Calculated properties

* N2O adsorbed on bare GaN(10-10), coverage 1.01 per nm², intact: r2SCAN+rVV10 shortest adsorbate–surface O–Ga distance 1.87 Å, min d(N–N) (adsorbate–substrate) 1.45 Å, largest Δr(N–O) upon adsorption 0.178 Å, largest adsorption-induced change in N-N bond length 0.118 Å